{"compound": "amorphous ZnSnO3 network", "system": "one H2O molecule", "method": "r2SCAN on r2SCAN+rVV10 geometries", "remark": "not checked against measurements; a learned potential made the glass; for the intact gas, which may also react with the glass; may be too low, as a cell with no path isn't counted; in some cells the energy may include a settling of the glass, or a lower site may be missing", "barrier to diffusion (highest point of the easiest path through the glass, relative to the lowest site, median from one cell) [eV]": 3.10}